First-principles data

r²SCAN+rVV10 with HSE06 band edges gives a V<sub>Hg</sub> center in mercury cadmium telluride HgCdTe<sub>2</sub> in P3m1 (remark: further charges may be stable) an E(0/2-) - E<sub>VBM</sub> of 0.27 eV and an E<sub>CBM</sub> - E(0/2-) of 0.34 eV.